Calculated properties

A sheet of CaMnCl6 (C2) (1 layer) was studied in DFT-r2SCAN, where its electron affinity equals 6.23 eV. Within LAK, the (11-20) surface of KTlO2 (R-3m) (6.9 Å film) is found to have an electron affinity of 2.93 eV.